| formula | theory | remark | electronic dielectric constant | static dielectric constant |
|---|---|---|---|---|
| amorphous Ti82Bi18 oxide | r²SCAN+rVV10 | a learned potential made the glass | 5.65 | 34.3 |